Calculated properties

MgZn2HgSTe3 [Pm] was studied in SOGGA, where its GH equals 17.86 GPa, its Young's modulus E in the Hill approximation equals 47.72 GPa, its max. Γ phonon freq. (computed cell) equals 341.6 cm-1, its ν (Hill average) equals 0.336, its longitudinal wave velocity of the polycrystalline aggregate equals 3.556 km s⁻¹ and its shear sound speed (polycrystalline) equals 1.769 km s⁻¹.

Within DD-r²SCANH, LaN3Zn3 [P63/mmc] is found to have a calculated max. energy gap near EF of 1.862 eV and a calculated energy gap between occupied and unoccupied states of 1.862 eV.